{"compound": "Pb3ZnSnTe5", "space_group": "R3m", "method": "PET-OMAD-S (machine-learned potential)", "bulk modulus K [GPa]": 43}
{"compound": "Zr4Se3S", "space_group": "I4mm", "method": "PBEsol", "bulk modulus K [GPa]": 100}
{"compound": "Hf3Ag", "space_group": "P4/mmm", "method": "HSE06", "bulk modulus K [GPa]": 107}
{"compound": "rock-salt scandium phosphide", "method": "PBEsol", "bulk modulus K [GPa]": 105}
{"compound": "SrLaAg2P2", "space_group": "P-3m1", "method": "PBEsol", "bulk modulus K [GPa]": 76}
{"compound": "CdCuOS", "space_group": "P4/nmm", "method": "MACE-MPA-0 (machine-learned potential)", "bulk modulus K [GPa]": 53}
{"compound": "HgYOSe", "space_group": "C2", "method": "r²SCAN", "remark": "doubtful", "bulk modulus K [GPa]": 40}
{"compound": "YTeI", "space_group": "Pmmn", "method": "rVV10", "bulk modulus K [GPa]": 23}
{"compound": "VAu2", "space_group": "Immm", "method": "r²SCAN", "remark": "not the ground state; doubtful: it relaxed to a cell whose proportions differ from the given one's by over 8%", "bulk modulus K [GPa]": 139}
{"compound": "Ir2CuZn3", "space_group": "Cmmm", "method": "PBEsol", "bulk modulus K [GPa]": 198}
{"compound": "Ta2Mn3Be", "space_group": "R-3m", "method": "MACE-MPA-0 (machine-learned potential)", "bulk modulus K [GPa]": 192}
{"compound": "HgSnAs2", "space_group": "I-42d", "method": "PET-OMat-S (machine-learned potential)", "bulk modulus K [GPa]": 46}
{"compound": "SrMgCu2As2", "space_group": "P-3m1", "method": "PBEsol", "bulk modulus K [GPa]": 71}
{"compound": "VWNbC3", "space_group": "Imm2", "method": "PBEsol", "bulk modulus K [GPa]": 342}
{"compound": "Mg4NiTl", "space_group": "I422", "method": "PBEsol", "bulk modulus K [GPa]": 56}
{"compound": "GaTaO4 (gallium tantalate)", "space_group": "C2/m", "method": "PBEsol", "bulk modulus K [GPa]": 189}